First-principles data

1. monoclinic Mo5Ag2 (space group C2/m, monoclinic), in the unit cell of Mo5Cu2: optB88-vdW computed band gap 0.0 eV